[r²SCAN] LiYH4 (P2/c): magnetic moment = 0.00 μB/atom
[r²SCAN] Sr2ThAs2Se (No. 164): magnetic moment = 0.00 μB/atom
[r²SCAN] cassiterite (SnO2): magnetic moment = 0.00 μB/atom
[r2SCAN+rVV10] CdZn2Sn3N6 (No. 33): magnetic moment = 0.00 μB/atom
[HSE] Al15Ti8IrO40 (No. 6): magnetic moment = 0.00 μB/atom
[r²SCAN] LiCuZnSiS4 (No. 82): magnetic moment = 0.00 μB/atom
[r²SCAN] NbCu4Si2 (P42/mnm): magnetic moment = 0.00 μB/atom
[r2SCAN+U] RbPbBiF6 (No. 8): magnetic moment = 0.00 μB/atom
[r²SCAN] AgGaSi3H2Br2Cl (No. 12): magnetic moment = 0.00 μB/atom
[r2SCAN+rVV10] CsScO2 (No. 11): magnetic moment = 0.00 μB/atom
[r2SCAN+rVV10] Rb2AsP2 (No. 69): magnetic moment = 0.00 μB/atom
[HSEsol] Mg31SiTe24S8 (No. 35): magnetic moment = 0.00 μB/atom
[r2SCAN+rVV10] Ca3PdAu2Sn3 (No. 189): magnetic moment = 0.00 μB/atom
[r2SCAN+rVV10] OsSbS (No. 14): magnetic moment = 0.00 μB/atom
[r²SCAN] LiSc4Zn3 (No. 139): magnetic moment = 0.00 μB/atom
[r²SCAN] GeAs (No. 176): magnetic moment = 0.00 μB/atom